First-principles data

We ran PBE0-D3(BJ) on the gas-phase reaction LiEt → Li + Et and found that its reactant Li-C distance to the leaving group is 1.981 Å, its total Wiberg-Mayer bond order to the leaving ligand is 0.46, its inverse compliance constant of the breaking bond is 104 N/m, its atoms-in-molecules (AIM) charge on the leaving ligand in the reactant is -0.89 e and its electronic bond dissociation energy without fragment relaxation is 196 kJ/mol.